Relaxed structures from a DFT study of a Si dangling bond (backed by three O) near the interface of SiO2 on Si0.75Ge0.25(110) strained to Si

They can include metastable forms and reference structures, such as a clean host or a free molecule. Learned potentials proposed many of the starting structures, and made any amorphous part.

A reaction's end (Ge24H6O73Si128), relaxed in r2SCAN:
231
Lattice="10.8886 0 0 0 11.5491 0 -0.1192 0.8476 31.2664" pbc="T T T"
Si 1.511 4.095 0.54
Si 1.486 0.317 0.618
Si 7.939 2.162 0.637
Si 7.963 6.089 0.633
Si 2.865 6.032 0.681
Si 1.464 7.898 0.664
Si 2.724 9.881 0.71
Si 6.641 0.212 0.844
Si 2.895 2.193 0.763
Si 6.688 4.136 0.832
Si 6.701 8.043 0.826
Si 8.08 9.932 0.78
Si 0.018 4.12 2.449
Si -0.001 0.298 2.503
Si 9.495 2.201 2.459
Si 9.494 6.026 2.464
Ge 0.019 7.949 2.581
Si 9.537 9.918 2.607
Si 4.03 6.051 2.713
Si 3.989 9.909 2.695
Si 5.351 0.25 2.772
Si 4.049 2.184 2.775
Ge 5.406 4.126 2.806
Ge 5.396 8 2.785
Si 1.237 0.271 4.537
Si 8.161 2.194 4.466
Si 1.285 4.16 4.483
Si 8.201 6.043 4.493
Si 6.785 0.289 4.61
Ge 2.615 2.199 4.634
Si 2.669 6.047 4.603
Si 1.301 7.944 4.617
Ge 2.644 9.903 4.636
Ge 8.185 9.903 4.593
Si 6.856 4.129 4.658
Si 6.824 7.947 4.664
Si 10.851 0.246 6.506
Ge 9.466 2.171 6.48
Ge -0.019 4.151 6.49
Si 4.081 6.043 6.505
Si 9.496 6.088 6.465
Si 5.458 0.258 6.555
Ge 4.074 2.208 6.584
Si 5.469 4.144 6.554
Si 5.434 7.972 6.565
Si 10.862 7.98 6.553
Si 4.082 9.899 6.561
Si 9.511 9.891 6.574
Ge 8.123 6.062 8.423
Ge 1.344 0.268 8.469
Si 6.79 0.267 8.486
Si 2.702 2.221 8.528
Si 8.126 2.191 8.467
Si 1.334 4.108 8.478
Si 6.774 4.102 8.493
Ge 2.717 6.051 8.474
Si 1.337 7.997 8.48
Si 6.749 8.006 8.52
Si 2.737 9.875 8.5
Si 8.146 9.899 8.493
Si 9.489 2.189 10.394
Si -0.012 4.088 10.409
Si 4.076 6.086 10.431
Ge 9.542 6.063 10.399
Si 0.017 8.02 10.434
Si 9.513 9.901 10.412
Si -0.034 11.821 10.437
Ge 5.406 11.817 10.443
Si 4.011 2.203 10.464
Ge 5.417 4.125 10.46
Si 5.43 7.988 10.476
Si 4.036 9.864 10.469
Si 8.135 2.194 12.324
Si 2.68 2.19 12.396
Si 1.319 4.104 12.352
Si 6.782 4.096 12.416
Ge 2.678 6.066 12.356
Ge 8.136 6.055 12.387
Si 1.309 8.022 12.411
Si 6.745 7.994 12.434
Si 2.708 9.902 12.419
Ge 8.163 9.901 12.387
Si 1.344 11.807 12.36
Si 6.776 11.837 12.4
Si 4.057 2.175 14.307
Ge 9.522 2.22 14.257
Si 5.427 4.076 14.337
Si 0.01 4.155 14.3
Ge 4.1 6.069 14.338
Si 9.531 6.066 14.312
Si 5.42 11.829 14.323
Si -0.026 7.983 14.36
Si 5.427 8.036 14.396
Si 4.032 9.923 14.391
Si 9.487 9.868 14.378
Ge 0.018 11.784 14.351
Si 1.457 4.104 16.161
Ge 8.082 6.059 16.204
Si 2.777 2.171 16.266
Ge 8.204 2.197 16.278
Si 6.743 4.095 16.275
Si 2.73 6.038 16.274
Si 8.082 9.912 16.267
Si 6.758 11.831 16.255
Si 1.352 11.851 16.342
Ge 1.307 7.976 16.372
Si 6.694 8.022 16.39
Si 2.713 9.925 16.382
Si 0.19 4.202 18.08
Si 9.52 5.949 18.064
Si 4.113 2.184 18.218
Si 9.666 2.333 18.191
Si 5.446 4.111 18.248
Si 4.037 5.992 18.215
Si 9.409 9.974 18.182
Si 5.454 11.802 18.21
Si 10.67 7.982 18.266
Si -0.036 11.817 18.27
Si 5.296 7.946 18.372
Si 4.008 9.977 18.385
H 3.189 2.169 19.393
O 8.629 2.762 19.4
O 8.596 5.515 19.365
O 1.043 4.348 19.501
O 6.441 11.748 19.53
O 6.385 4.112 19.612
O 3.108 5.989 19.575
O 8.522 10.106 19.57
O 0.857 11.591 19.637
O 6.12 7.675 19.797
O 3.134 10.284 19.762
Si 7.966 4.139 19.951
Si 1.915 5.344 20.444
Si 0.292 7.938 20.549
Si 7.421 10.873 20.469
Si 1.784 10.664 20.59
O 1.023 6.56 21.028
O 1.092 9.269 21.023
H 9.858 7.975 21.202
Si 6.104 8.202 21.324
O 6.629 9.732 21.301
O 8.284 4.149 21.509
O 8.086 11.912 21.509
O 2.507 4.507 21.682
O 4.6 8.215 21.956
O 1.993 11.495 21.951
O 6.971 7.237 22.317
O 4.971 4.016 22.589
O 3.14 2.12 22.653
Si 3.379 3.717 22.762
Si 7.711 0.857 23.006
O 6.623 2.045 23.005
Si 8.742 4.634 22.96
O 9.184 6.201 23.023
Si 2.102 0.997 23.174
O 9.99 3.759 23.468
Si 8.088 7.302 23.511
O 0.729 1.722 23.63
Si 6.104 3.441 23.614
Si 4.408 8.354 23.559
O 8.377 8.895 23.708
O 9.056 1.305 23.752
O 7.389 4.403 23.842
O 7.028 11.188 23.773
O 3.134 9.258 23.935
Si 10.228 2.317 24.174
O 4.134 6.883 24.204
O 5.758 8.982 24.187
O 2.957 4.12 24.286
Si 7.168 9.745 24.441
O 2.653 11.755 24.484
H 0.286 9.209 24.835
O 0.724 10.062 24.81
Si 2.323 10.235 24.941
O 5.356 3.309 25.056
O 7.839 6.854 25.072
Si 3.921 3.854 25.57
O 10.15 2.54 25.785
Si 3.676 6.751 25.752
O 2.08 7.035 25.896
O 7.404 9.923 26.02
O 10.337 7.16 26.119
O 9.118 4.895 26.341
O 4.056 5.288 26.331
Si 8.847 6.488 26.289
O 3.26 2.737 26.521
O 4.482 7.933 26.533
O 2.796 9.965 26.483
Si 0.845 7.035 26.941
Si 6.952 11.325 26.853
Si 9.494 3.445 26.955
Si 4.012 9.275 27.291
O 5.119 10.527 27.353
O 8.158 2.828 27.633
O 8.188 7.049 27.649
H 4.681 11.317 27.724
O 1.418 1.286 27.795
O 0.948 5.718 27.844
Si 2.675 2.282 27.94
O 1.012 8.272 27.95
O 10.517 3.571 28.21
O 7.478 10.904 28.397
O 9.885 12.029 28.534
O 9.682 9.435 28.704
O 3.816 1.46 28.778
O 2.206 3.599 28.759
Si 0.828 4.452 28.82
O 3.817 8.818 28.831
O 7.414 4.972 28.945
Si 7.483 3.373 28.997
Si 7.454 6.571 28.995
Si 0.551 12.116 28.957
O 5.953 2.876 29.091
O 5.934 7.146 29.069
Si 0.342 9.183 29.084
O 1.125 10.606 29.131
Si 8.915 10.824 29.063
Si 4.768 7.962 29.845
Si 4.832 2.065 29.903
O 8.332 2.919 30.316
O 8.328 7.012 30.3
O 0.675 1.331 30.383
O 0.57 4.889 30.356
O 0.447 8.532 30.558
O 3.796 6.952 30.659
O 8.864 10.916 30.68
O 5.539 0.9 30.766
O 5.496 9 30.846
H 3.552 10.75 30.837
O 3.98 3.019 30.887
H 5.587 5.018 30.988

A reaction's end (Ge24H6O73Si128), relaxed in r2SCAN:
231
Lattice="10.8886 0 0 0 11.5491 0 -0.1192 0.8476 31.2664" pbc="T T T"
Si 1.493 0.344 0.621
Si 7.937 2.188 0.637
Si 1.498 4.109 0.556
Si 7.973 6.109 0.602
Si 1.442 7.92 0.617
Si 2.843 6.052 0.68
Si 2.718 9.897 0.686
Si 2.896 2.224 0.784
Si 6.691 4.164 0.825
Si 6.711 8.062 0.813
Si 8.077 9.967 0.787
Si 6.632 0.244 0.851
Si 9.492 6.046 2.45
Si 0.001 0.317 2.504
Si 9.494 2.217 2.459
Si 0.01 4.138 2.459
Ge 0.016 7.969 2.557
Si 9.533 9.939 2.613
Si 4.017 6.076 2.71
Si 3.984 9.921 2.677
Si 5.345 0.265 2.778
Si 4.05 2.203 2.79
Ge 5.399 4.152 2.795
Ge 5.399 8.015 2.774
Si 1.238 0.284 4.538
Si 8.153 2.208 4.462
Si 1.283 4.176 4.489
Si 8.198 6.061 4.483
Si 6.78 0.301 4.614
Ge 2.612 2.216 4.644
Si 6.851 4.148 4.648
Si 2.665 6.064 4.605
Si 1.295 7.96 4.602
Ge 2.645 9.915 4.626
Ge 8.183 9.917 4.597
Si 6.819 7.961 4.66
Si 10.849 0.257 6.505
Ge 9.462 2.182 6.475
Ge -0.023 4.163 6.492
Si 5.468 4.157 6.55
Si 4.078 6.055 6.504
Si 9.493 6.101 6.459
Si 10.86 7.992 6.545
Si 5.454 0.268 6.558
Ge 4.073 2.22 6.59
Si 5.432 7.983 6.564
Si 4.078 9.909 6.557
Si 9.509 9.902 6.577
Ge 8.123 6.071 8.42
Ge 1.342 0.276 8.469
Si 6.788 0.274 8.489
Si 2.7 2.229 8.532
Si 8.124 2.198 8.465
Si 1.331 4.115 8.479
Si 6.773 4.111 8.489
Ge 2.714 6.059 8.473
Si 1.334 8.004 8.474
Si 6.747 8.014 8.519
Si 2.735 9.883 8.497
Si 8.144 9.907 8.497
Si 9.487 2.193 10.392
Si -0.013 4.091 10.411
Si 4.075 6.091 10.429
Ge 9.541 6.067 10.4
Si 0.016 8.024 10.432
Si 9.512 9.906 10.415
Si -0.035 11.825 10.438
Ge 5.404 11.82 10.447
Si 4.011 2.208 10.467
Ge 5.416 4.13 10.457
Si 5.429 7.992 10.475
Si 4.034 9.868 10.467
Si 8.132 2.194 12.321
Si 2.68 2.19 12.4
Si 1.319 4.104 12.355
Si 6.781 4.097 12.414
Ge 2.677 6.067 12.353
Ge 8.136 6.055 12.39
Si 1.307 8.022 12.41
Si 6.744 7.995 12.434
Si 2.708 9.902 12.419
Ge 8.162 9.902 12.391
Si 1.345 11.808 12.361
Si 6.774 11.836 12.406
Si 4.057 2.171 14.312
Ge 9.521 2.216 14.252
Si 5.427 4.072 14.337
Si 0.009 4.151 14.302
Ge 4.1 6.066 14.332
Si 9.53 6.062 14.318
Si 5.422 11.825 14.334
Si -0.028 7.981 14.361
Si 5.429 8.033 14.395
Si 4.033 9.919 14.393
Si 9.487 9.867 14.382
Ge 0.018 11.782 14.353
Si 1.456 4.094 16.164
Ge 8.084 6.05 16.216
Si 2.779 2.163 16.272
Ge 8.207 2.191 16.273
Si 6.742 4.088 16.276
Si 2.726 6.032 16.264
Si 8.086 9.908 16.275
Si 1.352 11.844 16.345
Si 6.76 11.825 16.27
Ge 1.304 7.969 16.373
Si 6.699 8.017 16.389
Si 2.711 9.919 16.382
Si 0.197 4.187 18.089
Si 9.52 5.929 18.081
Si 4.114 2.175 18.227
Si 9.673 2.315 18.185
Si 5.441 4.105 18.246
Si 4.036 5.991 18.198
Si 9.409 9.963 18.195
Si 5.458 11.793 18.232
Si 10.667 7.966 18.27
Si -0.029 11.801 18.279
Si 5.292 7.944 18.357
Si 4.005 9.97 18.384
H 3.188 2.165 19.4
O 8.613 2.73 19.381
O 8.609 5.485 19.391
O 1.06 4.331 19.505
O 3.094 6.015 19.549
O 6.382 4.104 19.61
O 8.524 10.102 19.587
O 0.863 11.576 19.648
O 6.43 11.723 19.564
O 6.101 7.671 19.79
O 3.133 10.258 19.768
Si 7.962 4.104 19.95
Si 1.931 5.341 20.436
Si 0.291 7.915 20.549
Si 7.419 10.849 20.495
Si 1.785 10.639 20.6
O 1.022 6.538 21.033
O 1.087 9.246 21.028
H 9.855 7.949 21.197
Si 6.111 8.168 21.323
O 6.644 9.697 21.332
O 8.274 4.068 21.51
O 8.068 11.865 21.568
O 2.572 4.522 21.659
O 4.638 8.19 22.011
O 1.996 11.453 21.97
O 6.996 7.17 22.268
O 3.138 2.103 22.565
O 5.014 3.959 22.594
Si 3.412 3.687 22.731
Si 8.763 4.555 22.949
O 9.211 6.121 22.991
Si 7.738 0.805 23.074
O 6.621 1.961 23.1
Si 2.143 0.981 23.165
O 10.03 3.707 23.449
Si 8.123 7.232 23.445
Si 6.122 3.391 23.649
Si 4.467 8.317 23.619
O 8.45 8.822 23.609
O 0.773 1.685 23.668
O 9.099 1.27 23.772
O 7.427 4.332 23.857
O 7.13 11.131 23.911
O 3.25 9.287 23.998
Si 10.269 2.284 24.191
O 4.114 6.85 24.226
O 2.967 4.055 24.254
O 5.86 8.884 24.251
Si 7.28 9.64 24.422
O 2.773 11.796 24.469
H 0.469 9.234 24.769
O 0.86 10.102 24.878
O 7.835 6.834 25.017
Si 2.463 10.294 24.996
O 5.366 3.308 25.085
Si 3.901 3.808 25.565
O 10.158 2.54 25.795
Si 3.597 6.702 25.761
O 1.997 6.992 25.859
O 7.7 9.789 26.006
O 10.28 7.151 26.107
O 9.071 4.872 26.341
O 3.967 5.237 26.332
Si 8.812 6.455 26.26
O 3.252 2.688 26.509
O 2.966 10.07 26.524
O 4.382 7.835 26.583
H 7.695 9.005 26.576
Si 0.791 7.069 26.932
Si 9.479 3.429 26.963
Si 6.511 11.365 27.131
Si 4.116 9.255 27.323
O 5.445 10.119 27.347
O 8.143 2.8 27.633
O 8.095 7.093 27.576
O 1.383 1.338 27.799
Si 2.656 2.311 27.947
O 0.868 5.808 27.913
O 0.947 8.366 27.864
O 10.492 3.607 28.214
O 7.435 11.033 28.488
O 9.864 12.11 28.55
O 2.189 3.671 28.704
O 9.628 9.514 28.686
O 3.752 1.527 28.849
Si 0.801 4.492 28.828
O 7.428 4.984 28.877
O 3.785 8.822 28.858
Si 7.467 3.383 28.986
Si 7.422 6.58 28.967
Si 0.3 9.238 29.045
Si 0.533 12.172 28.967
O 5.933 2.908 29.095
O 5.908 7.145 29.074
O 1.082 10.655 29.133
Si 8.896 10.917 29.087
Si 4.805 2.115 29.924
Si 4.748 7.976 29.854
O 8.317 2.951 30.31
O 8.321 7.019 30.255
O 0.671 1.381 30.395
O 0.55 4.878 30.379
O 0.429 8.55 30.503
O 3.801 6.954 30.683
O 8.893 10.971 30.707
O 5.517 0.949 30.786
O 5.498 9.012 30.844
H 3.549 10.772 30.817
O 3.992 3.095 30.922
H 5.609 5.04 30.964

A reaction's end (Ge24H6O73Si128), relaxed in r2SCAN:
231
Lattice="10.8886 0 0 0 11.5491 0 -0.1192 0.8476 31.2664" pbc="T T T"
Si 1.511 4.102 0.544
Si 1.494 0.328 0.616
Si 7.935 2.165 0.63
Si 7.969 6.082 0.63
Si 2.864 6.043 0.676
Si 1.465 7.905 0.651
Si 2.728 9.887 0.702
Si 6.634 0.219 0.849
Si 2.902 2.208 0.77
Si 6.685 4.139 0.835
Si 6.715 8.04 0.84
Si 8.077 9.94 0.803
Si 0.007 0.307 2.503
Si 9.497 2.206 2.453
Si 0.021 4.124 2.454
Si 9.498 6.029 2.463
Ge 0.018 7.955 2.569
Si 9.542 9.929 2.618
Si 4.03 6.053 2.71
Si 3.991 9.91 2.691
Si 5.35 0.253 2.779
Si 4.047 2.186 2.785
Ge 5.404 4.127 2.808
Ge 5.397 7.999 2.791
Si 1.24 0.274 4.54
Si 8.162 2.197 4.463
Si 1.286 4.163 4.488
Si 8.202 6.047 4.492
Si 6.786 0.293 4.614
Ge 2.615 2.203 4.644
Si 2.669 6.05 4.601
Si 1.3 7.947 4.609
Ge 2.646 9.905 4.633
Ge 8.186 9.907 4.599
Si 6.857 4.132 4.657
Si 6.826 7.949 4.668
Si 10.852 0.248 6.507
Ge 9.467 2.173 6.478
Ge -0.019 4.153 6.493
Si 4.081 6.045 6.503
Si 9.497 6.09 6.464
Si -0.026 7.982 6.549
Si 5.458 0.261 6.558
Ge 4.076 2.211 6.59
Si 5.471 4.147 6.554
Si 5.435 7.974 6.568
Si 4.082 9.902 6.56
Si 9.512 9.893 6.578
Ge 8.124 6.064 8.423
Ge 1.345 0.27 8.47
Si 6.79 0.268 8.488
Si 2.702 2.223 8.531
Si 8.126 2.192 8.466
Si 1.335 4.109 8.479
Si 6.775 4.104 8.492
Ge 2.718 6.052 8.473
Si 1.338 7.998 8.477
Si 6.749 8.008 8.523
Si 2.738 9.877 8.499
Si 8.146 9.9 8.496
Si 9.489 2.189 10.393
Si -0.011 4.088 10.409
Si 4.076 6.087 10.43
Ge 9.543 6.064 10.399
Si 0.018 8.021 10.432
Si 9.513 9.902 10.414
Si -0.034 11.822 10.437
Ge 5.406 11.817 10.445
Si 4.012 2.204 10.466
Ge 5.417 4.126 10.46
Si 5.43 7.989 10.478
Si 4.035 9.865 10.469
Si 8.134 2.194 12.323
Si 2.68 2.189 12.397
Si 1.319 4.103 12.352
Si 6.783 4.096 12.415
Ge 2.678 6.066 12.354
Ge 8.136 6.055 12.387
Si 1.308 8.021 12.409
Si 6.745 7.994 12.436
Si 2.708 9.902 12.419
Ge 8.163 9.9 12.388
Si 1.344 11.807 12.36
Si 6.776 11.836 12.402
Si 4.057 2.173 14.308
Ge 9.52 2.218 14.256
Si 5.427 4.074 14.335
Si 0.009 4.153 14.299
Ge 4.1 6.067 14.335
Si 9.53 6.065 14.312
Si 5.42 11.827 14.325
Si -0.027 7.982 14.358
Si 5.427 8.034 14.396
Si 4.032 9.921 14.392
Si 9.486 9.867 14.378
Ge 0.017 11.783 14.351
Si 1.456 4.1 16.159
Ge 8.081 6.055 16.205
Si 2.778 2.169 16.267
Ge 8.202 2.194 16.276
Si 6.741 4.093 16.274
Si 2.729 6.036 16.27
Si 8.081 9.91 16.266
Si 1.352 11.849 16.342
Si 6.756 11.828 16.259
Ge 1.307 7.974 16.369
Si 6.694 8.02 16.392
Si 2.712 9.924 16.382
Si 0.19 4.195 18.078
Si 9.519 5.941 18.064
Si 4.112 2.181 18.221
Si 9.666 2.327 18.188
Si 5.442 4.11 18.245
Si 4.034 5.992 18.21
Si 9.411 9.97 18.177
Si 5.454 11.799 18.217
Si 10.667 7.976 18.259
Si -0.034 11.812 18.27
Si 5.291 7.946 18.371
Si 4.005 9.975 18.386
H 3.187 2.171 19.394
O 8.626 2.754 19.397
O 8.599 5.507 19.369
O 1.047 4.339 19.497
O 6.44 11.742 19.539
O 6.384 4.109 19.608
O 3.099 5.997 19.567
O 8.524 10.103 19.567
O 0.857 11.584 19.638
O 6.103 7.676 19.802
O 3.13 10.273 19.766
Si 7.963 4.13 19.948
Si 1.912 5.342 20.438
Si 0.28 7.927 20.541
Si 7.427 10.866 20.47
Si 1.778 10.65 20.592
O 1.01 6.549 21.022
O 1.082 9.256 21.017
H 9.844 7.962 21.19
Si 6.11 8.197 21.329
O 6.643 9.725 21.31
O 8.274 4.132 21.508
O 8.093 11.897 21.519
O 2.514 4.516 21.677
O 4.627 8.224 21.999
O 1.981 11.47 21.96
O 6.989 7.221 22.301
O 3.121 2.109 22.598
O 4.969 3.999 22.585
Si 3.374 3.7 22.745
Si 7.713 0.845 23.011
O 6.619 2.026 23.008
Si 8.74 4.61 22.958
O 9.194 6.172 23.022
Si 2.105 0.987 23.166
O 9.99 3.733 23.457
Si 8.105 7.285 23.492
O 0.728 1.699 23.639
Si 6.099 3.426 23.611
Si 4.447 8.345 23.606
O 8.419 8.879 23.665
O 9.049 1.29 23.775
O 7.388 4.381 23.844
O 7.029 11.18 23.796
O 3.2 9.282 23.98
Si 10.231 2.301 24.18
O 4.13 6.87 24.218
O 5.819 8.941 24.245
O 2.947 4.069 24.274
Si 7.23 9.724 24.417
O 2.699 11.783 24.475
H 0.361 9.229 24.84
O 0.786 10.09 24.832
Si 2.386 10.27 24.974
O 5.352 3.278 25.052
O 7.828 6.861 25.053
Si 3.906 3.809 25.565
O 10.142 2.544 25.788
Si 3.621 6.707 25.752
O 2.017 6.969 25.851
O 7.589 9.928 25.981
O 10.299 7.17 26.115
O 9.086 4.894 26.334
O 4.015 5.243 26.32
Si 8.82 6.488 26.283
H 6.683 0.72 26.492
O 3.266 2.693 26.523
O 2.861 10.019 26.509
O 4.385 7.855 26.584
Si 0.813 7.044 26.925
Si 9.473 3.448 26.953
Si 6.769 10.902 27.002
O 5.302 10.295 27.194
Si 4.073 9.281 27.286
O 8.134 2.809 27.616
O 8.151 7.05 27.638
O 1.376 1.318 27.79
Si 2.653 2.289 27.949
O 0.88 5.765 27.884
O 1.015 8.313 27.891
O 10.48 3.592 28.217
O 7.478 10.888 28.456
O 9.867 12.041 28.548
O 2.18 3.638 28.72
O 9.686 9.439 28.709
O 3.742 1.491 28.847
Si 0.797 4.471 28.824
O 3.853 8.89 28.846
O 7.382 4.961 28.918
Si 7.457 3.362 28.983
Si 7.432 6.56 28.992
Si 0.541 12.135 28.96
O 5.934 2.846 29.069
O 5.927 7.159 29.079
Si 0.36 9.193 29.059
O 1.115 10.627 29.128
Si 8.937 10.824 29.095
Si 4.769 7.997 29.848
Si 4.807 2.071 29.915
O 8.311 2.92 30.302
O 8.324 6.987 30.291
O 0.663 1.344 30.39
O 0.553 4.878 30.371
O 0.479 8.523 30.524
O 3.789 6.985 30.653
O 8.873 10.914 30.703
O 5.524 0.911 30.782
H 3.556 10.752 30.831
O 4.006 3.059 30.916
O 5.515 9.011 30.861
H 5.591 5.035 30.985

A reaction's end (Ge24H6O73Si128), relaxed in r2SCAN:
231
Lattice="10.8886 0 0 0 11.5491 0 -0.1192 0.8476 31.2664" pbc="T T T"
Si 1.483 4.077 0.563
Si 7.976 6.092 0.639
Si 1.42 7.904 0.586
Si 1.545 0.329 0.66
Si 7.941 2.16 0.694
Si 2.816 6.023 0.679
Si 2.73 9.863 0.7
Si 2.915 2.222 0.816
Si 6.7 4.142 0.849
Si 6.683 8.022 0.842
Si 8.013 9.944 0.781
Si 6.607 0.237 0.898
Si 0.009 0.297 2.507
Si 9.501 2.196 2.492
Si 0.007 4.119 2.472
Si 9.495 6.029 2.473
Ge 0.023 7.948 2.55
Si 9.537 9.918 2.566
Si 3.986 6.063 2.718
Si 3.976 9.898 2.699
Si 5.317 0.255 2.81
Si 4.05 2.206 2.823
Ge 5.394 4.153 2.81
Ge 5.379 7.991 2.8
Si 1.234 0.267 4.548
Si 8.146 2.195 4.479
Si 1.274 4.163 4.503
Si 8.199 6.049 4.5
Si 6.779 0.284 4.622
Si 2.655 6.05 4.621
Si 1.288 7.947 4.606
Ge 2.637 9.899 4.643
Ge 8.184 9.902 4.568
Ge 2.6 2.205 4.662
Si 6.848 4.141 4.66
Si 6.819 7.947 4.669
Si 10.842 0.247 6.51
Ge 9.456 2.171 6.489
Ge 10.857 4.152 6.504
Si 4.077 6.045 6.512
Si 9.49 6.091 6.472
Si 10.854 7.983 6.547
Si 5.453 0.255 6.565
Ge 4.072 2.207 6.598
Si 5.464 4.146 6.559
Si 5.432 7.973 6.572
Si 4.076 9.897 6.567
Si 9.502 9.891 6.561
Ge 8.117 6.063 8.428
Ge 1.339 0.267 8.472
Si 6.785 0.265 8.494
Si 2.698 2.22 8.538
Si 8.119 2.189 8.475
Si 1.331 4.107 8.483
Si 6.769 4.102 8.497
Ge 2.713 6.051 8.478
Si 1.332 7.997 8.474
Si 6.745 8.007 8.526
Si 2.733 9.874 8.504
Si 8.142 9.898 8.487
Si 9.487 2.187 10.396
Si -0.014 4.086 10.412
Si 4.074 6.085 10.434
Ge 9.54 6.061 10.4
Si 0.015 8.018 10.43
Si 9.512 9.899 10.405
Si -0.036 11.819 10.441
Ge 5.402 11.814 10.448
Si 4.009 2.201 10.471
Ge 5.413 4.124 10.464
Si 5.426 7.988 10.481
Si 4.031 9.863 10.473
Si 8.134 2.191 12.324
Si 2.678 2.187 12.401
Si 1.318 4.101 12.354
Si 6.783 4.093 12.417
Ge 2.677 6.064 12.357
Ge 8.135 6.053 12.387
Si 1.307 8.018 12.406
Si 6.745 7.993 12.436
Si 2.706 9.899 12.423
Ge 8.164 9.898 12.38
Si 1.343 11.805 12.364
Si 6.777 11.833 12.4
Si 4.059 2.171 14.308
Ge 9.521 2.215 14.256
Si 5.43 4.071 14.339
Si 0.008 4.151 14.3
Ge 4.105 6.065 14.332
Si 9.53 6.063 14.31
Si 5.42 11.823 14.32
Si -0.025 7.979 14.355
Si 5.429 8.034 14.398
Si 4.033 9.919 14.394
Si 9.489 9.865 14.368
Ge 0.019 11.781 14.357
Si 1.461 4.098 16.154
Ge 8.08 6.055 16.199
Si 2.784 2.168 16.268
Ge 8.201 2.189 16.273
Si 6.742 4.09 16.28
Si 2.736 6.031 16.265
Si 8.085 9.908 16.253
Si 1.36 11.848 16.347
Si 6.754 11.823 16.252
Ge 1.317 7.97 16.36
Si 6.695 8.021 16.393
Si 2.718 9.921 16.388
Si 0.192 4.192 18.069
Si 9.525 5.941 18.05
Si 4.118 2.182 18.223
Si 9.669 2.322 18.179
Si 4.038 5.992 18.209
Si 10.679 7.971 18.246
Si 9.427 9.965 18.154
Si 5.452 11.795 18.21
Si 5.45 4.112 18.259
Si -0.025 11.811 18.276
Si 5.296 7.944 18.378
Si 4.002 9.972 18.402
H 3.19 2.164 19.394
O 8.621 2.755 19.375
O 8.6 5.513 19.352
O 1.047 4.334 19.489
O 8.533 10.083 19.536
O 6.456 11.741 19.514
O 6.393 4.116 19.622
O 3.09 6.005 19.554
O 0.853 11.584 19.655
O 6.111 7.66 19.802
O 3.121 10.27 19.781
Si 7.978 4.134 19.942
Si 1.91 5.341 20.429
Si 7.447 10.863 20.438
Si 0.273 7.919 20.532
Si 1.769 10.644 20.61
O 1.002 6.543 21.015
O 1.064 9.25 21.027
H 9.831 7.95 21.17
Si 6.132 8.196 21.326
O 6.66 9.724 21.274
O 8.34 4.131 21.49
O 8.141 11.911 21.454
O 2.521 4.516 21.661
O 4.649 8.22 21.998
O 1.951 11.44 21.999
O 7.028 7.232 22.292
O 4.979 3.968 22.544
O 3.101 2.102 22.565
Si 3.383 3.688 22.72
Si 7.737 0.828 22.954
O 6.656 2.02 22.96
Si 8.766 4.607 22.953
O 9.216 6.168 23.037
Si 2.121 0.979 23.185
O 9.998 3.715 23.481
Si 8.122 7.28 23.507
Si 6.118 3.409 23.571
Si 4.474 8.344 23.608
O 9.069 1.252 23.746
O 0.74 1.67 23.69
O 8.461 8.864 23.706
O 7.047 11.128 23.654
O 7.395 4.378 23.803
O 3.259 9.319 23.996
Si 10.226 2.275 24.189
O 4.113 6.875 24.211
O 5.861 8.907 24.23
O 2.969 4.056 24.25
H 0.46 9.693 24.44
Si 7.252 9.736 24.414
O 2.755 11.799 24.486
O 5.381 3.276 25.013
O 7.811 6.823 25.053
Si 2.544 10.298 25.073
O 0.967 9.943 25.216
Si 3.941 3.807 25.534
O 10.095 2.499 25.802
Si 3.639 6.704 25.758
O 2.042 6.967 25.898
O 7.519 10.051 25.962
O 10.289 7.06 26.093
O 4.044 5.232 26.297
Si 8.794 6.445 26.284
O 8.983 4.833 26.363
O 3.309 2.699 26.503
O 4.445 7.821 26.58
O 3.174 10.125 26.561
Si 6.4 11.118 26.698
Si 0.795 7.061 26.916
Si 9.463 3.417 26.97
Si 4.225 9.205 27.394
O 8.153 7.049 27.641
O 5.599 9.984 27.634
O 8.16 2.721 27.706
O 1.449 1.336 27.785
H 7.823 0.952 27.901
Si 2.708 2.33 27.935
O 0.881 5.828 27.946
O 0.903 8.366 27.851
O 7.621 11.559 28.141
O 10.505 3.61 28.193
O 9.604 9.601 28.624
O 9.958 12.199 28.621
O 2.207 3.68 28.687
Si 0.814 4.493 28.821
O 3.783 1.544 28.858
O 3.767 8.702 28.878
O 7.518 4.954 28.95
Si 7.462 6.558 29.007
Si 0.271 9.255 29.011
Si 8.936 11.015 29.016
Si 0.64 12.184 28.982
O 5.962 2.908 29.139
Si 7.498 3.368 29.062
O 5.924 7.054 29.121
O 1.106 10.643 29.114
Si 4.819 2.114 29.95
Si 4.752 7.889 29.879
O 8.337 7.028 30.303
O 0.786 1.381 30.408
O 8.339 2.888 30.37
O 0.547 4.831 30.383
O 0.357 8.595 30.492
O 8.638 10.976 30.584
O 3.814 6.87 30.721
O 5.525 0.943 30.809
H 3.564 10.752 30.833
O 4.004 3.091 30.948
O 5.485 8.948 30.859
H 5.632 5.005 30.979
